{"formula": "α-cristobalite SiO2(101) with 4.9 single silanols per nm²", "case": "O atom (in C6H19GaHfN3O2; bonded to Ga and Hf) of the adsorbed product of the step Ga-O-H* + Hf(NMe2)4 → Ga-O-Hf(NMe2)3* + HNMe2 (earlier: GaMe3 binds at O-H and loses Me as CH4, then H2O replaces the grafted group's Me with OH, releasing CH4 (twice)), coverage 0.61 per nm²", "xc": "r²SCAN on r²SCAN+rVV10 geometries", "remark": "the product may have lower forms", "Bader charge of O (ground state) [e]": -1.27, "Bader charge of O (with the core hole, counting its charge) [e]": -0.73, "adsorbate's gain of Bader electrons with the core hole (which overstates the charge transfer)": 0.14}
{"formula": "amorphous Al2O3 with a surface OH density of 7.2 nm⁻²", "case": "surface O atom (bonded to 2 H and Al; donating an H bond to I; 0.1 Å below the adsorbate-free surface's top heavy atom) beside reacted HI (split into I (with no bond to the surface) and H (on O)), surface concentration Γ = 0.90 nm⁻²", "xc": "r²SCAN on r²SCAN+rVV10 geometries", "remark": "one small patch, and a learned potential made the glass; the surface is metastable, as it has a lower form; other products may be lower", "Bader charge of O (ground state) [e]": -1.43, "Bader charge of O (with the core hole, counting its charge) [e]": -1.02}
{"formula": "monoclinic HfO2", "sg": "P21/c", "case": "Al on Hf's site next to interstitial F, charge -2, on the O site with 3 Hf at 2.04 to 2.14 Å", "xc": "r²SCAN", "Bader charge of O (one atom 3.7 Å from the defect's centre, the higher in value of 2 sorts there) [e]": -1.39, "Bader charge of Hf (one atom 3.8 Å from the defect's centre) [e]": 2.65, "Bader charge of O (one atom 3.9 Å from the defect's centre) [e]": -1.37}